DFT results

- C at the asymmetric 52.2° grain boundary (3 -4 0)/(2 -11 10) (Σ75) in fcc Cu, lowest arrangement found, 8.34 solute atoms per nm²: DFT (r2SCAN) (remark: not checked against measurements; the solute changed the boundary's structure; a lower structure may exist) average segregation energy per solute atom, referenced to the solute's most stable site in bulk Cu (negative = bound) -1.39 eV